PBEsol ΔSCF on r2SCAN+rVV10 geometries run on bare AlN(10-10) surface, surface Al atom (bonded to 3 N, and to O of the adsorbate; level with the adsorbate-free surface's top heavy atom) beside reacted AlMe2(OiPr) (split into C4H10AlO (on Al and N) and CH3 (on Al)), coverage 0.59 per nm² (remark: its lab check passed, but had no case like this; other products may be lower) finished: Al 2p3/2 relative binding energy (substrate line set to zero) = 0.42 eV
r2SCAN meta-GGA run on nitrogen on the silicon site near the SiO2/silicon(001) interface, 2.9 Å into the Si from interface 2, at a site bonded to 4 Si (remark: one site in one model; one charge is only metastable; the same calculation in HSE06 missed its lab check) finished: (+1/0) charge transition level above the Si VBM = -0.07 eV
G0W0@ωB97X-D3(BJ)//ωB97X-D3(BJ) run on gaseous ZrCpBr, name: bromo(cyclopentadienyl)zirconium (remark: not checked against measurements) finished: E_B of occupied level 13 (numbered from the HOMO, degenerate levels grouped) = 23.0 eV, E_B of occupied level 14 (numbered from the HOMO, degenerate levels grouped) = 27.4 eV, E_B of occupied level 15 (numbered from the HOMO, degenerate levels grouped) = 35.5 eV, E_B of occupied level 16 (numbered from the HOMO, degenerate levels grouped) = 36.6 eV
DD-r2SCAN + one-dimensional multiphonon theory with HSE06 coupling run on anatase TiO2 in I41/amd, Sc on Ti's site, net spin 0 μB at charge +1 and 1 μB at charge 0 (remark: the same atoms are lower as another defect; the spin is unsure; may be a broken-symmetry spin state; the host also self-traps holes; from an extrapolated curve; such values missed their lab check badly, and real capture can be far faster) finished: direct NMP hole capture cross section, 300 K, charge state 0 = 8.8e-15 cm²
RPBE on r2SCAN+rVV10 geometries run on ferroelectric Pca2_1 Hf0.5Zr0.5O2(001) film sandwiched between Ti-terminated TiB2(0001) electrodes under short-circuit conditions, 8 cation planes thick, ordered alloy, AlB2-type TiB2 strained to fit the film, abrupt single-domain model, polarization counted from cubic fluorite, polarized from bottom to top, with one O moved from the film's outermost layer into the electrode at the bottom interface, one per 79 Å², neutral cell (remark: the same calculation in r2SCAN+rVV10 missed its lab check; includes a change in the film far from the defect) finished: net energy of relocating that O atom into the electrode = 7.32 eV
DFT-LDA run on MgCl2 layer stacked antiparallel on PtS2 in the AbC CbA configuration, sites lettered from the bottom, anions in capitals, strained to a common lattice (remark: not checked against measurements) finished: total energy relative to the AbC AcB stacking = 46.02 meV per unit cell, vertical separation between the closest atomic planes of neighboring layers = 3.610 Å, electrostatic potential difference (vacuum above minus vacuum below) = 74.3 mV
r2SCAN on HSE06 geometries run on hexagonal germania, oxygen-site vacancy next to yttrium incorporated on the germanium sublattice, charge 0, spin 1/2, about C1 symmetry, nucleus: O with 2 Ge at 1.79 to 1.82 Å and 1 Y at 2.62 Å, part of the defect, 1.82 Å from the atom with the most spin (remark: this charge is never the stable one) finished: eQV_zz/h at the ¹⁷O nucleus = 6.68 MHz, Voronoi spin population of the atom = 0.127 electrons
r2SCAN+rVV10 run on clean GaP(001)-2×4 with mixed dimers, reaction H2O(g) → OH* + H* (dissociative adsorption; OH goes to the Ga atom and H to the P atom) at the two atoms of one dimer (bare Ga and bare P), 2.36 nm² cell (remark: not checked against measurements) finished: pre-reaction adsorption energy (negative = energetically favorable) = -0.61 eV, reaction energy ΔE (separated reactants → product) = -0.82 eV
BEEF-vdW on rescaled rev-vdW-DF2 geometries run on Rh_Ti defect 2.2 Å below the Ti(0001) surface (remark: the same calculation in rev-vdW-DF2 missed its lab check on pure metals; magnetic, but relaxed without spin) finished: substitutional energy of Rh at the Ti site (μ_Rh and μ_Ti from the pure solids) = -0.91 eV, energy of segregation from the corresponding site 4.5 Å deep to this site (negative if favorable) = 0.11 eV
PW6B95-D3(BJ)//ωB97X-D3(BJ) run on IrCl3 + SiH3N(CH3)2 → Ir(N(CH3)2)Cl2 + SiH3Cl (ligand exchange, gas phase) (remark: not checked against measurements; strong spin-orbit coupling is left out) finished: enthalpy of activation at 298 K (singlet pathway, from separated reactants) = -55.9 kJ mol⁻¹
DD-r2SCAN + one-dimensional multiphonon theory with HSE06 coupling run on hexagonal La2O3 in P-3m1, F on O's site, on the O site with 6 La neighbours at a mean 2.73 Å, net spin 1 μB at charge 0 and 0 μB at charge -1, in a metastable form at charge -1 (remark: from an extrapolated curve; such values missed their lab check badly, and real capture can be far faster) finished: direct non-radiative multiphonon capture cross-section for electrons at 300 K, defect initially in charge state 0 = 2.2e-14 cm²
LAK on r2SCAN geometries run on amorphous Ga2O3, O atom (bonded to 3 Ga; 3.65 Å from the defect) at an O vacancy (charge 0; the missing O was bonded to 3 Ga; nearest metals Ga at 2.1 Å, Ga at 2.1 Å, Ga at 2.3 Å, Ga at 3.0 Å and Ga at 3.2 Å) (remark: such values missed their lab check; a learned potential made the glass) finished: nuclear quadrupole coupling constant C_Q of ¹⁷O = 4.23 MHz